First-principles data

formula	symmetry	case	theory	remark	result
VNi	Pnma	Co substituting for Ni (11-fold site), 1 in 16	r2SCAN meta-GGA	-	DOS within ~0.4 eV of EF 0.952 states/eV per atom
Nb1 Se2 Te2 W1	Cm, monoclinic	Bi at the Se position (BiSe) (site 1 of 4), with 6.25% bismuth	HSE06 hybrid DFT	-	DOS within ~0.4 eV of EF 0.396 states/eV per atom
BaMo3Se3	P63/m	-	HSE06 hybrid DFT	-	DOS within ~0.4 eV of EF 0.253 states/eV per atom
IrO2	Pa-3	-	DFT-LDA	-	DOS within ~0.4 eV of EF 0.624 states/eV per atom
Ru1 Si2 Ta2	C2/m, monoclinic	W at the Ta position (WTa) (10-fold site), 1 of 12 replaced	HSE06 hybrid DFT	-	DOS within ~0.4 eV of EF 0.307 states/eV per atom
Al1 Fe2 Ti1	P4/mmm, tetragonal	neutral O interstitial (O_{i}), calculated in a cell of 32 atoms	GGA-PBEsol	-	DOS within ~0.4 eV of EF 0.855 states/eV per atom; net spin magnetic moment per cell 0.000 Bohr magnetons; maximum site-projected spin moment 0.000 Bohr magnetons
ScHfN2	P63/mmc	-	TM	-	DOS within ~0.4 eV of EF 0.274 states/eV per atom
Hf3InN	Cmcm	neutral In vacancy, 30-atom cell	HSE06 hybrid DFT	-	DOS within ~0.4 eV of EF 0.414 states/eV per atom
Ta2W2SSe7	Pm	neutral Cu interstitial, 24-atom cell	HSE06 hybrid DFT	-	DOS within ~0.4 eV of EF 0.303 states/eV per atom
Nb3 Ru1	P4/mmm, tetragonal	neutral Nb monovacancy (VNb) (next to 4 Nb and 4 Ru), calculated in a cell of 32 atoms	HISS	-	DOS within ~0.4 eV of EF 0.559 states/eV per atom
Cu2 Yb1	P63/mmc, hexagonal	neutral Cu on the Yb site (CuYb), calculated in a cell of 36 atoms	r2SCAN meta-GGA	doubtful: the average over energy may be far from the value at the Fermi level itself, and can even change the other way	DOS within ~0.4 eV of EF 2.795 states/eV per atom
Mo3 W4	R3m, rhombohedral	-	r2SCAN-L	-	DOS within ~0.4 eV of EF 0.535 states/eV per atom
Ga1 In1 Pt4 Y2	P-3m1, trigonal	-	GGA-PBEsol	-	DOS within ~0.4 eV of EF 0.483 states/eV per atom; Hill-averaged shear modulus GH 41.60 GPa; Hill Young's modulus EH 113.7 GPa; elastic stiffness coefficient c11 202.1 GPa; elastic stiffness coefficient c12 141.9 GPa; elastic stiffness coefficient c13 100.7 GPa
Ge1 Sb3 Zr5	P63/mcm, hexagonal	-	r2SCAN meta-GGA	-	DOS within ~0.4 eV of EF 0.451 states/eV per atom
La9 Mg1 Sn2	P4/mmm, tetragonal	-	r2SCAN meta-GGA	-	DOS within ~0.4 eV of EF 1.229 states/eV per atom
Hf1 Ir1 Rh1 Sc1	F-43m, cubic	Ag at the Rh position (AgRh), 1 of 8 replaced	SOGGA	-	DOS within ~0.4 eV of EF 0.620 states/eV per atom
In5GeSe3S	Cm	-	AM05	-	DOS within ~0.4 eV of EF 0.266 states/eV per atom
Ag1 Ba1 Pd1 Sr1	F-43m, cubic	-	WC	-	DOS within ~0.4 eV of EF 0.521 states/eV per atom
In5 Ta1 Ti6	Cmmm, orthorhombic	Sn at the In position (SnIn) (site 1 of 3), with 20% tin	PBEsol+SOC	-	DOS within ~0.4 eV of EF 0.959 states/eV per atom
ScHf3Al8	P3m1	neutral N interstitial, 36-atom cell	AM05	-	DOS within ~0.4 eV of EF 0.392 states/eV per atom
Ca5Mg	P-6m2	-	HSE06 hybrid DFT	-	DOS within ~0.4 eV of EF 0.921 states/eV per atom
C6 Ta3 Ti2 V1	P-1, triclinic	Mo at the Ta position (Mo_{Ta}) (site 2 of 2), 1 of 6 replaced	r2SCAN meta-GGA	-	DOS within ~0.4 eV of EF 0.350 states/eV per atom
Ca1 Nb1 Pd6	P4/mmm, tetragonal	neutral Pd monovacancy (VPd) (next to 2 Ca, 2 Nb and 8 Pd), calculated in a cell of 32 atoms	optB88-vdW	doubtful	DOS within ~0.4 eV of EF 0.402 states/eV per atom
HfZr3SeTe7	Pm	neutral Te vacancy (site 4 of 7), 24-atom cell	DFT-LDA	-	DOS within ~0.4 eV of EF 0.464 states/eV per atom
Nb1 O1 Sc3	R-3m, rhombohedral	Bi at the Nb position (BiNb), 1 of 7 replaced	GGA-PBEsol	-	DOS within ~0.4 eV of EF 0.865 states/eV per atom
Zr3W3Al2C4	P3m1	Ta substituting for Zr (site 2 of 3), 1 in 12	HSE03	-	DOS within ~0.4 eV of EF 0.353 states/eV per atom
NbPtCu3Ni	R3m	-	MVS	doubtful: the average over energy may be far from the value at the Fermi level itself, and can even change the other way	DOS within ~0.4 eV of EF 0.495 states/eV per atom
Mo1 O12 W4	I4/mmm, tetragonal	-	GGA-PBEsol	-	DOS within ~0.4 eV of EF 0.378 states/eV per atom; spin polarization P close to the Fermi level -12.67 %; maximum site-projected spin moment 0.925 Bohr magnetons
K2 La1 O6 Ru1	Fm-3m, cubic	neutral K monovacancy (VK), calculated in a cell of 30 atoms	revTPSS	-	DOS within ~0.4 eV of EF 0.450 states/eV per atom
Nb1 Ni5	F-43m, cubic	-	HSE06 hybrid DFT	-	DOS within ~0.4 eV of EF 0.472 states/eV per atom
As3 Sc8 Se1 Te3	R-3m, rhombohedral	neutral Te monovacancy (VTe), calculated in a cell of 30 atoms	r2SCAN+SOC	-	DOS within ~0.4 eV of EF 0.566 states/eV per atom
Hf1 Si3 Ta4	I4/mcm, tetragonal	-	r2SCAN meta-GGA	-	DOS within ~0.4 eV of EF 0.553 states/eV per atom